Computed values

Within DFT-r2SCAN, gallium(III) oxide (Ga₂O₃) (Ia-3) is found to have a shear modulus of 95.2 GPa, a Young's modulus (Y) of 249 GPa, a lateral contraction ratio ν of 0.31, a crystal density of 6.26 g/cc, a K of 213 GPa and an elastic anisotropy index Aᵁ of 0.13. In the lab, Ga2O3 (α (corundum type), R-3c) shows a density of 6.4762 g/cm³ (297 K, X-ray density). In the lab, Ga2O3 (β, C2/m) shows a shear modulus of 88 GPa (298 K, Voigt average of measured single-crystal stiffnesses), a Young's modulus of 228 GPa (298 K, Voigt average of measured single-crystal stiffnesses), a Poisson's ratio of 0.295 (Voigt average from measured single-crystal stiffnesses) and a bulk modulus of 202 GPa.

Within r2SCAN+rVV10 shifted to the HSE06 gap, CmSI (R-3m) is found to have a n(E ⊥ c) at 589 nm of 2.42 and a refractive index n_c at 589 nm of 2.36.

Within DFT-r2SCAN, Ba₂P₂TeO₉ (P-1) is found to have a Te 5p PDOS per atom integrated over occupied states of 1.9, a centroid of the occupied Te 5p PDOS (E_VBM = 0) of -4.79 eV, an O 2p PDOS per atom integrated over occupied states of 5.1 and a centroid of the occupied O 2p PDOS (E_VBM = 0) of -2.62 eV.

Mg₂CdBr₆ (P-31m) was studied in r2SCAN+rVV10, where its ΔE(VB1–VB2) equals 0.00 eV.